Calculated properties

MoAs (molybdenum monoarsenide) (P6₃/mmc), phosphorus-on-arsenic substitution, 25% P doping by SCAN => density of states N(E) averaged over approximately EF ± 0.4 eV 0.428 states/eV per atom
ThCoSn (P-62m), Ga substituting for Sn, 1 in 9 by PBEsol => density of states N(E) averaged over approximately EF ± 0.4 eV 0.517 states/eV per atom